First-principles data

Within LAK on r2SCAN geometries, an In atom (neighbours O at 2.05, 2.10, 2.10, 2.18 and 2.35 Å; H at 2.30 Å; nearest metal Zn at 3.15 Å; 2.3 Å from the defect) at interstitial H (charge 0; as H on metal; nearest metals Zn at 1.8 Å, Zn at 2.0 Å, In at 2.3 Å, Ga at 2.7 Å and Ga at 3.1 Å) in a-InGaZnO4 (cooling rate 270 K/ps) (remark: a learned potential made the glass; this form is never the stable one in HSE06) is found to have a l = 0 component of the spin population in the atom's PAW augmentation sphere of -0.004 electrons, an atomic p spin population (PAW sphere) of -0.006 electrons and a d component of the site-projected spin magnetisation (PAW sphere) of 0.001 electrons.